DFT results

Within WC, Cu2AlN2I [I-4m2] is found to have a density of states N(E) averaged over approximately EF ± 0.2 eV of 0.249 states/eV per atom.
trigonal Cd3HgSe4 [P3m1] was studied in GGA-PBEsol, where its lowest zone-center optical phonon frequency (negative if imaginary) equals 21.35 cm⁻¹.
GeBi2Se2Te2 [Imm2] was studied in r²SCAN, where its atomic volume equals 31.9 Å³ per atom.
Within PET-MAD-S 1.6 (machine-learned potential), wurtzite InSb [P63mc] (from an initial WZ structure) is found to have a bulk modulus K of 44 GPa. Experimentally, InSb (zincblende, F-43m) has a bulk modulus of 47 GPa.